GaNbO4 [C2/m], (100) surface, 6.0 Å film by DFT-LDA (remark: doubtful: it includes the strain energy of another functional's geometry) -> specific surface energy 0.79 J m⁻²
AgCuNiAl [F-43m], neutral Cu vacancy, 32-atom cell by DFT (PBE) -> DOS within ~0.4 eV of EF 0.433 states/eV per atom